Computed values

At the PBEsol on HSE06 geometries level, the (S_O–Lu_Hf) defect complex in m-hafnium(IV) oxide (charge 0, spin 1/2, on the O site with 3 Hf at a mean 2.08 Å, about C1 symmetry, nucleus: Hf with 6 O at 2.05 to 2.23 Å and 1 S at 2.44 Å, 2.44 Å from the atom with the most spin) (remark: this charge is never the stable one; the isotropic part lacks core polarization) shows an A_iso(¹⁷⁷Hf) of 8.72 MHz and a ¹⁷⁷Hf anisotropic hyperfine parameter b (A∥ = a + 2b) of 3.00 MHz. At the r2SCAN molecular dynamics level, one impact of a neutral 50 eV Ar atom on restructured amorphous Si3N4 with fluorine and NH (off-normal angle 30°, line of incidence missing N at 1.0 Å below the top by 0.63 Å and H at 0.8 Å below the top by 1.27 Å, substrate at 0 K, z measured downward from the highest host atom, z < 0 above) (remark: one trajectory, not a mean; a learned potential made the glass) shows an instantaneous projectile kinetic energy (t = 0.8 fs) of 50.00 eV, an instantaneous projectile kinetic energy (t = 5 fs) of 49.93 eV, an instantaneous projectile kinetic energy (t = 9.2 fs) of 49.68 eV, an instantaneous projectile kinetic energy (t = 13.4 fs) of 49.07 eV, an instantaneous projectile kinetic energy (t = 17.7 fs) of 46.51 eV and an instantaneous projectile kinetic energy (t = 22.2 fs) of 36.03 eV. At the transition-state theory on rev-vdW-DF2//r2SCAN+rVV10 level, the reaction NH3 → NH2* + H* (dissociative adsorption) on bare GaN(10-10) (0.99 nm² cell) (remark: r2SCAN+rVV10 missed its lab check on barriers) shows a log10 of the rate constant in s⁻¹ from the adsorbed state at 100 °C of 11.9 and a log10 of the rate constant in s⁻¹ from the adsorbed state at 200 °C of 12.1. At the HSE06 ΔSCF on r2SCAN+rVV10 geometries level, a Zr atom (in C6H17N3Zr; bonded to 3 N, and to 2 O of the surface) of the adsorbed product of the step O-Zr(NMe2)3* + H → O-Zr(NMe2)2(NMeCH2)* + H2 (earlier: Zr(NMe2)4 binds at O-H and loses NMe2 as HNMe2) on low-cristobalite SiO2 (101) facet terminated by single silanols at 4.9/nm² (surface coverage 0.61 nm⁻²) (remark: its lab check passed, but had no case like this; its calibration, in a metal, may not carry over; the product may have lower forms; less sure for a transition metal in a compound) shows an EB(Zr 3d5/2) (adsorbate-free surface E_vac = 0, calibrated to one experimental line) of 185.54 eV. At the PBEsol on r2SCAN geometries level, one impact of a neutral 25 eV Ne atom on Si(100)-(2×1), with one H on each dimer atom (incident along the normal, on a line that passes 1.92 Å from Si 1.2 Å below the top and 0.14 Å from Si 2.5 Å below the top, slab at 0 K, at the moment of the greatest force on the projectile) (remark: not checked against measurements; one trajectory, not a mean) shows a relative potential energy (reference: substrate at rest, projectile far from the surface) of 15.64 eV. According to HSE06 ΔSCF on r2SCAN+rVV10 geometries, a C atom (bonded to 3 H and N; one of 2 alike) of intact adsorbed SiMe3(NMe2) on bare, unpassivated amorphous Al2O3 (surface coverage 0.90 nm⁻²) (remark: its lab check passed, but had no case like this; one small patch, and a learned potential made the glass; at best metastable, as a reacted form is lower) has an EB(C 1s) (adsorbate-free surface E_vac = 0, calibrated to one experimental line) of 291.82 eV. At the PBEsol + non-self-consistent spin-orbit coupling on rescaled r2SCAN geometries level, a freestanding 0.71 nm (0001) film of tungsten monocarbide [P-6m2] (5 atomic planes, W termination on each side, ordered H adsorption on the top surface at 6.8 atoms nm⁻², [11-20] transport at 300 K) (remark: not checked against measurements) shows a G_ball/W of 6.00 G₀/nm, a ballistic conductance per unit cross-sectional area of 0.658 ×10¹⁵ S/m², a conductance per unit cross section relative to bulk in the ballistic limit of 2.20, a ratio of electrical conductivity to that of the bulk for a common constant relaxation time of 1.76 and a ballistic conductance relative to the clean film along the same crystal direction of 0.982. At the RPBE ΔSCF on r2SCAN+rVV10 geometries level, an N atom (bonded to 2 C and Hf) of intact adsorbed Hf(NEt2)4 on bare Ru(0001) (coverage 0.63 per nm²) (remark: not checked against measurements; the hole is probably overscreened in this small cell; a charge-transfer final state, so the main line may lie higher) shows a core-level N 1s binding-energy shift (relative to N bonded to 2 C and Hf in gaseous Hf(NEt2)4, after adding the adsorbate-free surface's work function) of 0.18 eV. At the transition-state theory on ωB97M-V//r2SCAN+rVV10 level, the reaction CH3* + H* → CH2* + H2(g) (elimination from an adsorbed fragment; the group's H leaves with the other site's H) at the two atoms of one dimer (Si-CH3 and Si-H) on otherwise H-covered 2×1 surface of 3C-SiC(001) (A = 1.52 nm² per surface cell) (remark: not checked against measurements; a spin crossing wasn't calculated) shows a base-10 logarithm of the barrier-crossing rate constant in s⁻¹ at 1100 °C of 0.3, a base-10 logarithm of the barrier-crossing rate constant in s⁻¹ at 1350 °C of 2.5 and a base-10 logarithm of the barrier-crossing rate constant in s⁻¹ at 1600 °C of 4.2. According to LAK on r2SCAN geometries, an O atom (bonded to 2 In and 1 Ga; 2.65 Å from the defect) at an O vacancy holding two H (charge 0; as two H on metals; the missing O was bonded to 2 In and 2 Ga; nearest metals Ga at 1.8 Å, In at 2.3 Å, Ga at 2.5 Å, In at 2.6 Å and Ga at 3.5 Å) in In-Ga-O in the amorphous phase (In:Ga at. ratio 3:1) (remark: such values missed their lab check; a learned potential made the glass) has a ¹⁷O C_Q of 5.52 MHz. According to r2SCAN+rVV10, the band of the O-H stretch of hydrogen-bonded OH bonded to Al and In (one mode per cell) at the reacting site before the step O-AlCl2* + H2O → O-AlCl(OH)* + HCl (earlier: AlCl3 monomer binds at O-H and loses Cl as HCl) on a-InGaZnO4 with 6.9 surface OH sites per nm² (in-plane cell area of 1.2 nm²) (remark: one small patch, and a learned potential made the glass) has an average length of the stretching bonds of 0.999 Å, a longitudinal interatomic force constant (Cartesian IFC) of the bond of 32.6 eV/Å² and a H···O H-bond distance of 1.63 Å. According to harmonic transition-state theory on RPBE//rev-vdW-DF2, the reaction MoCp(CO)(NO)* → MoCp(CO)* + NO* on Mo(321) has a log10 of the forward rate constant in s⁻¹ at 200 °C of 9.4, a log10 of the forward rate constant in s⁻¹ at 300 °C of 10.1, a log10 of the forward rate constant in s⁻¹ at 400 °C of 10.5 and a 300 °C reverse rate constant per site at unit coverages, log10(k/s⁻¹) of 4.6.